Computed values

| compound | functional | remark | log10(k_d/s⁻¹) for desorption at 200 °C | log10(k_d/s⁻¹) for desorption at 300 °C | log10(k_d/s⁻¹) for desorption at 400 °C |
|---|---|---|---|---|---|
| SiH₂Br₂ adsorbed on the Si-terminated TaSi₂(101̄2) surface | detailed balance with unit sticking on rev-vdW-DF2 | this method missed its lab check on binding energies; some starts fell apart, so it may be short-lived | 6.7 | 8.5 | 9.7 |